According to ωB97M(2)//PBE0-D3(BJ), the gas-phase reaction Ru(C2H5)Cp(CO)2 → Ru(C2H5)(CO)2 + Cp (remark: not checked against measurements; far from the other functionals) has an enthalpy change for the reaction at 298 K of 415.6 kJ mol⁻¹.